MoZnSb (molybdenum zinc antimonide) (space group I4mm) was studied in r2SCAN+D3(BJ)+SOC, where its heat of formation equals 0.15 eV atom⁻¹.